We ran r²SCAN+rVV10 with HSE06 band edges on the AuAl2 (111)/1L-WSe2 contact (remark: this method failed a lab check: a barrier's change between two contacts, against spectra) and found that its barrier height Φ_Bn is 0.732 eV and its barrier height Φ_Bp is 1.02 eV.
We ran r²SCAN+rVV10 with HSE06 band edges on the As (0001)/1L-PdSe2 contact (remark: this method failed a lab check: a barrier's change between two contacts, against spectra) and found that its barrier height Φ_Bn is 0.852 eV and its barrier height Φ_Bp is 1.39 eV.
We ran r²SCAN+rVV10 with HSE06 band edges on the fcc Cu (111)/thortveitite-type In2Si2O7 (110) interface (remark: this method failed a lab check: a barrier's change between two metals on one substrate) and found that its barrier height Φ_Bn is 0.980 eV and its barrier height Φ_Bp is 3.80 eV.
We ran r²SCAN+rVV10 with HSE06 band edges on Im-3m Ta(110) on F-43m ZnSe(110) (remark: this method failed a lab check: a barrier's change between two metals on one substrate) and found that its barrier height Φ_Bn is 0.363 eV and its barrier height Φ_Bp is 1.98 eV.
When the TiSi2 (111) (Fddd)/mullite-type Bi2Al4O9 (010) interface is calculated with r²SCAN+rVV10 with HSE06 band edges (remark: this method failed a lab check: a barrier's change between two metals on one substrate), the barrier height Φ_Bn is 1.52 eV and the barrier height Φ_Bp is 2.34 eV.
We ran r²SCAN+rVV10 with HSE06 band edges on the orthorhombic Nb2B3 (010)/tetragonal ZnF2 (110) interface (remark: this method failed a lab check: a barrier's change between two metals on one substrate) and found that its barrier height Φ_Bn is 0.885 eV and its barrier height Φ_Bp is 5.27 eV.
When a film of Tb on GaSb (110) is calculated with r²SCAN with HSE06 band edges (remark: this method failed a lab check: a barrier's change between two contacts on one III–V crystal; this method failed a lab check: a barrier's change between two nitrides or other such compounds on Si or Ge; 4f levels left out), the barrier height Φ_Bn is 0.309 eV and the barrier height Φ_Bp is 0.228 eV.
When the cubic Sc3InN (100)/monoclinic As2S3 (010) interface is calculated with r²SCAN+rVV10 with HSE06 band edges (remark: this method failed a lab check: a barrier's change between two metals on one substrate), the barrier height Φ_Bn is 1.60 eV and the barrier height Φ_Bp is 1.11 eV.
We ran r²SCAN+rVV10 with HSE06 band edges on the tetragonal Ta5Si3 (211)/rhombohedral RbSmS2 (10-14) interface (remark: this method failed a lab check: a barrier's change between two metals on one substrate; 4f levels left out) and found that its barrier height Φ_Bn is 0.363 eV and its barrier height Φ_Bp is 2.73 eV.
We ran r²SCAN+rVV10 with HSE06 band edges on the fcc Pt (100)/spinel MgIn2S4 (100) interface (remark: this method failed a lab check: a barrier's change between two metals on one substrate) and found that its barrier height Φ_Bn is 0.295 eV and its barrier height Φ_Bp is 2.43 eV.
When Pmmn TaNi3(001) on P4/nmm LaCuOSe(101) is calculated with r²SCAN+rVV10 with HSE06 band edges (remark: this method failed a lab check: a barrier's change between two metals on one substrate), the barrier height Φ_Bn is 1.75 eV and the barrier height Φ_Bp is 0.878 eV.
We ran r²SCAN with HSE06 band edges on a film of NiGe on AlGaSb2 (001) (remark: this method failed a lab check: a barrier's change between two contacts on one III–V crystal; this method failed a lab check: a barrier's change between two nitrides or other such compounds on Si or Ge) and found that its barrier height Φ_Bn is 0.462 eV and its barrier height Φ_Bp is 0.386 eV.
We ran r²SCAN+rVV10 with HSE06 band edges on Sb(0001) on Mg2SiO4(100) (olivine structure) and found that its barrier height Φ_Bn is 4.23 eV.
When Im-3m Na(110) on C2/c Nb2O5(111) is calculated with r²SCAN+rVV10 with HSE06 band edges (remark: this method failed a lab check: a barrier's change between two metals on one substrate), the barrier height Φ_Bn is 0.271 eV and the barrier height Φ_Bp is 3.84 eV.
We ran r²SCAN+rVV10 with HSE06 band edges on monolayer ZrSe2 on IrO2(110) (remark: this method failed a lab check: a barrier's change between two contacts, against spectra) and found that its barrier height Φ_Bn is 0.674 eV and its barrier height Φ_Bp is 0.368 eV.
We ran r²SCAN+rVV10 with HSE06 band edges on the L12 VRh3 (110)/orthorhombic LaGaO3 (001) interface (remark: this method failed a lab check: a barrier's change between two metals on one substrate) and found that its barrier height Φ_Bn is 2.37 eV and its barrier height Φ_Bp is 3.14 eV.
When the Ni (110)/1L-SnS contact is calculated with r²SCAN+rVV10 with HSE06 band edges (remark: the sheet didn't stay whole; this method failed a lab check: a barrier's change between two contacts, against spectra), the barrier height Φ_Bn is 0.670 eV and the barrier height Φ_Bp is 1.47 eV.
When Pm-3m ScPt(110) on I-42d CdSnP2(110) is calculated with r²SCAN+rVV10 with HSE06 band edges (remark: this method failed a lab check: a barrier's change between two metals on one substrate), the barrier height Φ_Bn is 0.0196 eV and the barrier height Φ_Bp is 1.18 eV.
When a film of Y3Ge5 on Si (111) is calculated with r²SCAN with HSE06 band edges, the barrier height Φ_Bn is 0.162 eV and the barrier height Φ_Bp is 0.957 eV.
We ran r²SCAN+rVV10 with HSE06 band edges on the orthorhombic Pd3Te2 (110)/tetragonal Cs2HgO2 (101) interface (remark: this method failed a lab check: a barrier's change between two metals on one substrate) and found that its barrier height Φ_Bn is 1.64 eV and its barrier height Φ_Bp is 1.77 eV.
When the fcc Au (100)/tetragonal BaS3 (100) interface is calculated with r²SCAN+rVV10 with HSE06 band edges (remark: this method failed a lab check: a barrier's change between two metals on one substrate), the barrier height Φ_Bn is 0.846 eV and the barrier height Φ_Bp is 1.61 eV.
We ran r²SCAN+rVV10 with HSE06 band edges on Fm-3m Au(111) on C2/c Bi2Se3O10(100), fit 2 (remark: this method failed a lab check: a barrier's change between two metals on one substrate) and found that its barrier height Φ_Bn is 0.637 eV and its barrier height Φ_Bp is 4.06 eV.
When the fcc Cu (110)/cubic HfO2 (110) interface is calculated with r²SCAN+rVV10 with HSE06 band edges (remark: this method failed a lab check: a barrier's change between two metals on one substrate), the barrier height Φ_Bn is 1.71 eV and the barrier height Φ_Bp is 3.72 eV.
When the Pd (111)/1L-ZrSe3 contact is calculated with r²SCAN+rVV10 with HSE06 band edges (remark: the sheet didn't stay whole; this method failed a lab check: a barrier's change between two contacts, against spectra), the barrier height Φ_Bn is 0.373 eV and the barrier height Φ_Bp is 0.850 eV.